compound & space group & system & functional & result \\
\hline
wurtzite ZnS & - & Ga$_{\mathrm{Zn}}$ center, x_Ga = 12.5% & DFT (PBEsol) & lattice constant a 3.823 Å; lattice constant c 6.243 Å; mean distance from the doped site to its 4 nearest neighbours 2.442 Å; change in volume per atom 2.848 % \\
SnGeO$_4$ & I4$_1$/a, No. 88 & (001) facet, film 5.5 angstroms in thickness & HSE06@PBE & electron affinity 6.4 eV \\